{"formula": "grain-boundary Ir in bcc Mo, S3 (111)[1-10] symmetric tilt boundary", "case": "one impurity atom per 0.69 nm²", "xc": "PBEsol", "remark": "the same calculation in r2SCAN missed its lab check", "segregation energy at the most stable site, relative to a substitutional site in bulk Mo (negative = favorable segregation) [eV]": -1.38}
{"formula": "interfacial Ar at coincident Mo(001)/TiN(001)", "case": "substituting on the most open Mo site, one solute atom per 0.79 nm², matched at 8:9 surface cells, rotated by 45°, TiN strained by -0.7% and -0.7%", "xc": "r²SCAN", "remark": "not checked against measurements; an idealized interface, with no sites tried inside the TiN", "E_seg relative to a substitutional site in bulk Mo (negative if bound) [eV]": -2.80}